HSE06 hybrid DFT run on Ta2MoWSi2C6 in Cm, -1.2% biaxial strain in the (001) plane finished: computed Eg = 0.00 eV
HSE06 hybrid DFT run on monoclinic AlNbO4, +0.75% uniaxial strain along [010] finished: computed Eg = 5.20 eV
HSE03 run on Ir-Ga compound Ir2Ga5 in #15, -2% uniaxial strain along [010] finished: computed Eg = 0.00 eV
HSE06 hybrid DFT run on Mn-Fe-Cd compound MnFeCd in #62, on the lattice of MnFeGa finished: computed Eg = 0.00 eV
N12 run on manganese iron germanide (MnFeGe2) in #123 finished: computed Eg = 0.00 eV
rev-vdW-DF2 run on W-Pd-Au compound WPd2Au in #166 finished: computed Eg = 0.00 eV
GAM run on La-Rh-Ag-In compound La4RhAg2In in #166 finished: computed Eg = 0.00 eV
sX-LDA run on As2S3 in P-1, +0.5% uniaxial strain along [010] finished: computed Eg = 2.38 eV; vs measured: unstrained As2S3 (amorphous): optical gap = 2.34 eV (optical absorption)
B1WC run on Al3In2As2Sb3 in Cm finished: computed Eg = 1.26 eV
HSE06 hybrid DFT run on TiV3Si2C6 in #156, on the lattice of TiMo3Si2C6 finished: computed Eg = 0.00 eV
r2SCAN meta-GGA run on B8 BaO, at 4 GPa finished: computed Eg = 2.89 eV; vs measured: BaO (Fm-3m) at ambient pressure: band gap = 4.2 eV (single crystal)
DFT-LDA run on Ge3SSe3Te2 in P3m1, -1.2% biaxial strain in the (0001) plane finished: computed Eg = 0.00 eV
DFT-LDA run on silver thallium manganese telluride (AgTlMnTe2) in #22 finished: computed Eg = 0.43 eV
DFT (PBEsol) run on Cu2HgTiSe2Te2 in #5 (remark: doubtful: the gap is so narrow that the bands may be crossed or inverted) finished: computed Eg = 0.04 eV
HSE06 hybrid DFT run on Ta-Co-Al compound TaCo2Al5 in #139 finished: computed Eg = 0.00 eV
optB88-vdW run on molybdenum vanadium sulfide (Mo3VS8) in #63 finished: computed Eg = 0.00 eV